Simulation summary

crystal & system & theory & remark & result \\
\hline
amorphous HfO2 with 6.7 OH per nm² & Cl atom (in Cl3Ge; bonded to Ge; one of 3 alike) of reacted GeCl4 (split into Cl3Ge (on O) and Cl (on Hf)), coverage 0.84 per nm² & r2SCAN ΔSCF on r2SCAN+rVV10 geometries & not checked against measurements; one small patch, and a learned potential made the glass; other products may be lower & Cl 2p3/2 XPS chemical shift referenced to the Cl atom bonded to Ge in the free GeCl$_{4}$ molecule -1.85 eV; initial-state contribution to the Cl 2p3/2 core-level shift relative to Cl bonded to Ge in gas-phase GeCl$_{4}$ -0.98 eV; core-hole screening part of the Cl 2p3/2 CLS relative to Cl bonded to Ge in an isolated GeCl$_{4}$ molecule -0.87 eV \\
clean m-ZrO$_{2}$(-111) & Cl atom (bonded to Si) of intact adsorbed SiHCl3, surface coverage 0.75 nm⁻² & r2SCAN ΔSCF on r2SCAN+rVV10 geometries & not checked against measurements; at best metastable, as a reacted form is lower & Cl 2p3/2 XPS chemical shift referenced to the Cl atom bonded to Si in the free SiHCl$_{3}$ molecule -2.47 eV; initial-state contribution to the Cl 2p3/2 core-level shift relative to Cl bonded to Si in gas-phase SiHCl$_{3}$ -1.11 eV; core-hole screening part of the Cl 2p3/2 CLS relative to Cl bonded to Si in an isolated SiHCl$_{3}$ molecule -1.36 eV \\